First-principles data

ordered W₀.₅Mo₀.₅S₂ (P6̄m2), neutral vacancy on the S sublattice (next to 3 Mo), 24-atom supercell at -3% equibiaxial strain parallel to (0001), pure elements as reservoirs by PET-OMat-S+D3(BJ) (machine-learned potential) => formation energy 3.10 eV
ordered Ge₀.₀₆₂₅Si₀.₉₃₇₅ (Amm2), neutral vacancy on the Si sublattice (site 7 of 8), Ge-rich limit, 32-atom supercell by AM05 (remark: doubtful: it includes the strain energy of another functional's geometry) => formation energy 3.42 eV
TaSSe (P6₃mc), neutral vacancy on the Ta sublattice, 24-atom cell, μ_i = μ_i(pure element) by rev-vdW-DF2 (remark: doubtful: it includes the strain energy of another functional's geometry) => formation energy 4.31 eV
InAlAsSb (Pmm2), neutral Sb-on-Al antisite, 32-atom cell, from the pure elements by PBE => formation energy 1.55 eV
Ga₅AlP₂As₄ (Pm), neutral P-on-As antisite defect (site 3 of 4), 24-atom cell, μ_i = μ_i(pure element) by SevenNet-0+D3(BJ) (machine-learned potential) => formation energy -0.23 eV
ordered CuIn₀.₅Ga₀.₅O₂ (P3̄m1), neutral vacancy on the Ga sublattice, 32-atom cell, μ_i = μ_i(pure element) by PBE+D3(BJ) (remark: doubtful: it includes the strain energy of another functional's geometry) => formation energy 6.09 eV
RbThCuS₃ (Cmcm), neutral interstitial H, 36-atom cell, μ_i = μ_i(pure element) by PBEsol => formation energy 1.70 eV
MgAl₃B₈ (Pmmm), neutral Mg-on-Al antisite defect (site 2 of 2), 48-atom cell, μ_i = μ_i(pure element) by PET-OMat-S (machine-learned potential) => formation energy -0.41 eV